Calculated properties

Calculations on the reaction [C6H4N3]* + HfCp(NMe2)3 → NMe2* + [C6H4N3]Hf(C5H5)(NMe2)2* (HfCp(NMe2)3 = (cyclopentadienyl)tris(dimethylamido)hafnium) at a full inhibitor layer of benzotriazole (bound by benzotriazole + OH* → C6H4N3* + H2O; 4.2 per nm²) on a-HfO₂ slab with 6.7 surface OH per nm² (cell footprint 1.19 nm²) with r²SCAN+rVV10 (remark: not checked against measurements; a higher saddle may lie on the way; from a constrained structure, not a true saddle; one patch of a glass that a learned potential made) yield an energy of the transition state with respect to the separated reactants of 1.89 eV and a surface reaction barrier starting from the adsorbed state of 2.84 eV.